{"compound": "interstitial oxygen close to the interface of m-HfO2(001) with amorphous SiO2", "system": "distance to interface 2 = 0.1 Å, in a-SiO2, CN(Si) = 2 at q = 0, CN(Si) = 2 at q = -2", "method": "HSE06", "remark": "one site in one model; a metastable level; the defect moves or rebonds away from this site; its depth differs with its charge; this method missed its lab check", "E(0/-1) − Ev, m-HfO2 [eV]": 2.25, "(0/-1) charge transition level below the CBM of monoclinic HfO2 [eV]": 3.43, "Fermi level above the amorphous SiO2 VBM at which charge states 0 and -1 have equal formation energy [eV]": 2.86, "energy from the 0/-1 transition level up to the amorphous SiO2 CBM [eV]": 4.61}